DFT results

| formula | system | method | remark | result |
|---|---|---|---|---|
| the reaction BBB* → B2* + B* on Mo(321) | - | r²SCAN+rVV10//rev-vdW-DF2 | the same calculation in rev-vdW-DF2 missed its lab check | E_TS − E_IS, with the adsorbed reactant as initial state 1.24 eV |
| the reaction cyclo[C(C(C)(CH2))CCC(CH2)CHCH]* → cyclo[C(CC)CCC(CH2)CHCH]* + CH2* on Ru(10-15) | - | optB88-vdW//rev-vdW-DF2 | the same calculation in rev-vdW-DF2 missed its lab check | E_TS − E_IS, with the adsorbed reactant as initial state 1.41 eV |
| reaction Rh(acac)(cod)* → Rh(acac)* + cod* on Rh(111) precovered with 3.8 NH per nm² | 1.57 nm² cell, acac: acetylacetonate, cod: 1,5-cyclooctadiene | r²SCAN+rVV10//rev-vdW-DF2 | the same calculation in rev-vdW-DF2 missed its lab check on clean surfaces' barriers; DFT didn't follow the whole path; the slab's lower magnetic state isn't used | E_TS − E_IS, with the adsorbed reactant as initial state 2.32 eV; transition-state level on the energy profile, with the gas-phase reactant as zero -0.27 eV |